{"formula": "Ca4SnSb3", "sg": "P3m1", "xc": "r2SCAN meta-GGA", "density [g/cm³]": 4.10, "energy above competing phases [meV/atom]": 94, "cohesive energy [eV/atom]": 3.37, "states at Fermi level [per eV per atom]": 0.34}
{"formula": "P-3m1 HfTe2(0001) on Cmcm ZrSi2(001)", "xc": "r2SCAN+rVV10", "work of separation [J/m²]": 0.645, "shortest distance across [Å]": 2.98, "contact potential [eV]": 0.388}
{"formula": "cubic NaBr(110) on top of cubic SnF3(100), lattice match 2", "xc": "r2SCAN+rVV10 with HSE06 band edges", "valence offset (film less substrate) [eV]": 0.0708, "conduction offset (film less substrate) [eV]": 1.44}
{"formula": "bcc W(110) on cubic BAs(111)A, lattice match 4", "xc": "r2SCAN+rVV10 with HSE06 band edges", "remark": "this method failed a lab check: a barrier's change between two metals on one substrate", "electron barrier [eV]": 0.839, "hole barrier [eV]": 0.915}
{"formula": "R-3 BaSnF6(01-12) on R-3c AlF3(01-12)", "xc": "r2SCAN+rVV10 with HSE06 band edges", "valence offset (film less substrate) [eV]": 0.823, "conduction offset (film less substrate) [eV]": -2.17}
{"formula": "P4/nmm BiOCl(001) on R-3m CdCN2(01-12)", "xc": "r2SCAN+rVV10", "work of separation [J/m²]": 0.284, "shortest distance across [Å]": 3.08, "interface dipole [eV]": -0.208}
{"formula": "hexagonal BN(0001) on top of benitoite-type BaTiSi3O9(0001)", "xc": "r2SCAN+rVV10 with HSE06 band edges", "valence offset (film less substrate) [eV]": 1.76, "conduction offset (film less substrate) [eV]": 2.21}
{"formula": "I4/mmm In(001) on I41/a CaWO4(001)", "xc": "r2SCAN+rVV10", "remark": "this method failed a lab check: work of separation", "work of separation [J/m²]": 0.355}
{"formula": "hexagonal BN(0001) on top of trigonal SrMg2Bi2(0001), lattice match 2", "xc": "r2SCAN+rVV10 with HSE06 band edges", "valence offset (film less substrate) [eV]": -3.70, "conduction offset (film less substrate) [eV]": 1.25}
{"formula": "cubic SrF2(111) on top of tetragonal Ba2ZnN2(101)", "xc": "r2SCAN+rVV10 with HSE06 band edges", "valence offset (film less substrate) [eV]": -6.44, "conduction offset (film less substrate) [eV]": 1.45}
{"formula": "fcc Al(110)/cubic GaN(110) interface", "xc": "r2SCAN+rVV10", "shortest distance across [Å]": 1.86, "interface dipole [eV]": -0.336}
{"formula": "orthorhombic GeSe(100) on top of hexagonal Si3N4(10-10)", "xc": "r2SCAN+rVV10 with HSE06 band edges", "valence offset (film less substrate) [eV]": 1.67, "conduction offset (film less substrate) [eV]": -2.79}
{"formula": "cubic SrTe(100) on top of orthorhombic Ta3I7(001)", "xc": "r2SCAN+rVV10 with HSE06 band edges", "valence offset (film less substrate) [eV]": 0.971, "conduction offset (film less substrate) [eV]": 1.93}
{"formula": "RaLaFe2O5", "sg": "P4/mmm", "xc": "HSE06 hybrid DFT", "largest atomic moment [μB]": 3.77, "magnetisation [T]": 0.00}
{"formula": "Fm-3m PbF2(111) on Fm-3m Rb2Se(111)", "xc": "r2SCAN+rVV10", "work of separation [J/m²]": 0.298, "shortest distance across [Å]": 2.70, "interface dipole [eV]": 1.65}
{"formula": "monolayer In2Se3-tet stacked on monolayer ZrSSe", "xc": "r2SCAN+rVV10 with HSE06 band edges", "electron barrier from the lower sheet into the upper [eV]": 0.900}
{"formula": "Zr6BeGe2", "sg": "P-62m", "xc": "r2SCAN meta-GGA", "formation energy [eV per atom]": -0.54}
{"formula": "P-6m2 NbN(10-12) on Fm-3m CaO(100)", "xc": "r2SCAN+rVV10", "shortest distance across [Å]": 1.96, "interface dipole [eV]": 2.03}
{"formula": "monoclinic TiO(20-1) on cubic SrTiO3(100)", "xc": "r2SCAN+rVV10 with HSE06 band edges", "remark": "this method failed a lab check: a barrier's change between two metals on one substrate", "electron barrier [eV]": 0.0931, "hole barrier [eV]": 3.24}
{"formula": "1L-GaSe/1T-TaS2 interface", "xc": "r2SCAN+rVV10 with HSE06 band edges", "remark": "this method failed a lab check: a barrier's change between two contacts, against spectra", "electron barrier [eV]": 1.76, "hole barrier [eV]": 1.23}
{"formula": "interface of InxGa1−xN (x = 0.375) with In0.3125Al0.125Ga0.5625N, pseudomorphic on In0.375Ga0.625N(10−10)", "xc": "HSE06 with spin–orbit coupling", "electron barrier from the first layer into the second [eV]": 0.236, "calculated first layer's gap [eV]": 1.88, "calculated second layer's gap [eV]": 2.09}
{"formula": "fcc Pt(100)/hexagonal InN(10-10) interface, lattice match 3", "xc": "r2SCAN+rVV10", "remark": "this method failed a lab check: work of separation", "work of separation [J/m²]": 2.83}
{"formula": "interface of Al0.125Ga0.875As0.625Sb0.375 with InxAl1−xAs (x = 0.4375), pseudomorphic on InP(001)", "xc": "HSE06 with spin–orbit coupling", "electron barrier from the first layer into the second [eV]": 0.107, "hole barrier from the first layer into the second [eV]": 0.613, "calculated first layer's gap [eV]": 0.809, "calculated second layer's gap [eV]": 1.53}
{"formula": "orthorhombic CoGe2(110)/cubic TaIr3(110) interface", "xc": "r2SCAN+rVV10", "work of separation [J/m²]": 4.68, "shortest distance across [Å]": 2.36, "contact potential [eV]": -0.0361}
{"formula": "tetragonal Zr2Si(101)/monoclinic SrAl4O7(110) interface", "xc": "r2SCAN+rVV10", "remark": "this method failed a lab check: work of separation", "work of separation [J/m²]": 2.11}
{"formula": "cubic LaSb(100)/bcc Nb(100) interface", "xc": "r2SCAN+rVV10", "work of separation [J/m²]": 2.45, "shortest distance across [Å]": 3.01, "contact potential [eV]": 0.284}
{"formula": "tetragonal ZnF2(110)/cubic MgSe2(110) interface, lattice match 4", "xc": "r2SCAN+rVV10", "work of separation [J/m²]": 1.29, "shortest distance across [Å]": 1.91, "interface dipole [eV]": 1.10}
{"formula": "AlFe on amorphous HfO2", "xc": "r2SCAN meta-GGA", "remark": "a learned potential made the glass", "work function of the parted electrode [eV]": 4.12, "unrelaxed work of separation [J/m²]": 2.08}
{"formula": "cubic CaSe(100) on top of cubic RbGeI3(110), lattice match 2", "xc": "r2SCAN+rVV10 with HSE06 band edges", "valence offset (film less substrate) [eV]": -0.234, "conduction offset (film less substrate) [eV]": 2.25}
{"formula": "half-Heusler YPtSb(110)/tetragonal CdZnTe2(100) [zincblende (110)] interface", "xc": "r2SCAN+rVV10", "work of separation [J/m²]": 1.35, "shortest distance across [Å]": 2.80, "interface dipole [eV]": -0.0736}
{"formula": "Fm-3m PrH2(111) on Fd-3m Ge(100), fit 4", "xc": "r2SCAN+rVV10", "shortest distance across [Å]": 2.78, "interface dipole [eV]": -1.89}
{"formula": "Fm-3m Rh2P(110) on Fm-3m NaCl(110), fit 3", "xc": "r2SCAN+rVV10", "remark": "this method failed a lab check: work of separation", "work of separation [J/m²]": 0.653}